compound & space group & functional & remark & result & expt. \\
\hline
Hf3N4 & C2/m & r²SCAN & - & calculated smallest valence-to-conduction band separation at the same k-point 1.33 eV & Hf3N4 (cubic (c-Hf3N4), I-43d): band gap = 1.8 eV \\
B2TeF6 & #4 & HSE06 & - & calculated smallest valence-to-conduction band separation at the same k-point 2.58 eV & - \\
CdZn2F6 & #136 & HSE06 & - & calculated smallest valence-to-conduction band separation at the same k-point 5.61 eV; calculated E_g^SOC 5.60 eV & - \\
NaLiTlMgSbSe4 & #160 & HSE06 & - & calculated smallest valence-to-conduction band separation at the same k-point 1.01 eV & - \\
Tl2LaHoO6 & #7 & HSE06 & 4f levels left out & calculated smallest valence-to-conduction band separation at the same k-point 2.22 eV; calculated E_g^SOC 2.21 eV & - \\
Ca3LaAs3 & #161 & HSE06 & - & calculated smallest valence-to-conduction band separation at the same k-point 1.60 eV; calculated E_g^SOC 0.96 eV & - \\
MgBe2F6 & #96 & HSE06 & - & calculated smallest valence-to-conduction band separation at the same k-point 9.48 eV & - \\
SiC (silicon carbide) & #62 & r²SCAN & - & calculated smallest valence-to-conduction band separation at the same k-point 2.78 eV & SiC (3C, F-43m): smallest direct gap = 6.0 eV (298 K) \\
SiTe2 (silicon ditelluride) & #146 & HSE06 & - & calculated smallest valence-to-conduction band separation at the same k-point 2.15 eV & - \\
Ba6Ga10Al2O23(O2) & #5 & HSE06 & - & calculated smallest valence-to-conduction band separation at the same k-point 5.04 eV; calculated E_g^SOC 5.04 eV & - \\
Tl2SrCdF6 & #51 & HSE06 & - & calculated smallest valence-to-conduction band separation at the same k-point 4.29 eV & - \\
delafossite copper aluminum oxide & #166 & HSE06 & - & calculated smallest valence-to-conduction band separation at the same k-point 3.98 eV & - \\
LiCu3SiSe4 & #62 & HSE06 & - & calculated smallest valence-to-conduction band separation at the same k-point 1.67 eV & - \\
NaCl-type magnesium selenide & - & HSE06 & - & calculated smallest valence-to-conduction band separation at the same k-point 3.59 eV; calculated E_g^SOC 2.52 eV & MgSe (zinc blende, F-43m): band gap = 4.05 eV (300 K) \\
Sm2Ge2O7 (samarium pyrogermanate) & #62 & HSE06 & 4f levels left out & calculated smallest valence-to-conduction band separation at the same k-point 5.67 eV; calculated E_g^SOC 5.67 eV & - \\
Ni6V2O9 & P-31m & PBE0 & - & calculated smallest valence-to-conduction band separation at the same k-point 3.68 eV; density 6.09 g/cm3; energy above the convex hull of competing phases 47 meV per atom & - \\
Cu3Mg2AsO6 & C2/m & HSE06 & - & calculated smallest valence-to-conduction band separation at the same k-point 2.49 eV; calculated E_g^SOC 2.44 eV & - \\
LiPb3SiSe4I3 & #173 & HSE06 & - & calculated smallest valence-to-conduction band separation at the same k-point 3.17 eV; density 5.89 g/cm3; energy above the convex hull of competing phases 16 meV per atom & - \\
Y2AlBN4 & #82 & HSE06 & - & calculated smallest valence-to-conduction band separation at the same k-point 2.99 eV; density 5.08 g/cm3 & - \\
Ba4Sr4Ca4H5F19 & #111 & HSE06 & - & calculated smallest valence-to-conduction band separation at the same k-point 4.84 eV; calculated E_g^SOC 4.84 eV; energy above the convex hull of competing phases 46 meV per atom & - \\
AgMg4V3O12 & #122 & HSE06 & - & calculated smallest valence-to-conduction band separation at the same k-point 3.94 eV; calculated E_g^SOC 3.71 eV & - \\
GeSi8 & #11 & HSE06 & - & calculated smallest valence-to-conduction band separation at the same k-point 1.29 eV; calculated E_g^SOC 1.21 eV & - \\
LiCa9PbCuNi4Si8O32 & #1 & HSE06 & - & calculated smallest valence-to-conduction band separation at the same k-point 1.25 eV & - \\
SrCrO4 (strontium chromate) & #230 & HSE06 & - & calculated smallest valence-to-conduction band separation at the same k-point 4.12 eV & - \\
NaAlHfO4 & #62 & HSE06 & - & calculated smallest valence-to-conduction band separation at the same k-point 6.12 eV; calculated E_g^SOC 6.07 eV; density 5.72 g/cm3; energy above the convex hull of competing phases 46 meV per atom & - \\
BaZnO2 & Pnma & r²SCAN & - & calculated smallest valence-to-conduction band separation at the same k-point 2.73 eV & - \\
MgZnGeSeBrCl3 & #156 & HSEsol & - & calculated smallest valence-to-conduction band separation at the same k-point 3.18 eV; calculated E_g^SOC 2.83 eV; density 3.53 g/cm3; energy above the convex hull of competing phases 47 meV per atom & - \\
MoTeO6 & #13 & r²SCAN+U & - & calculated smallest valence-to-conduction band separation at the same k-point 1.89 eV & - \\
AlTaO4 & Cmmm & HSE06 & - & calculated smallest valence-to-conduction band separation at the same k-point 3.47 eV & - \\
Lu3GeV8O24 & #1 & HSE06 & - & calculated smallest valence-to-conduction band separation at the same k-point 2.35 eV; density 5.59 g/cm3; energy above the convex hull of competing phases 90 meV per atom & - \\
Ca2InGaO5 & #46 & HSE06 & - & calculated smallest valence-to-conduction band separation at the same k-point 3.11 eV & - \\
AlSi2B4O5N4(OH) & #2 & r²SCAN & - & calculated smallest valence-to-conduction band separation at the same k-point 4.91 eV & - \\